r²SCAN+rVV10 gives Zr2Bi (I4/mmm) a formation enthalpy of -0.4 eV per atom.
r2SCAN gives As7ClGa32P24 (P-43m) a formation enthalpy of -0.5 eV per atom.
r2SCAN predicts that O2TaTi3 (P-6m2) has a formation enthalpy of -1.8 eV per atom.
r²SCAN+rVV10 gives GeNb3S6 (P6_3/mcm) a formation enthalpy of -1.1 eV per atom.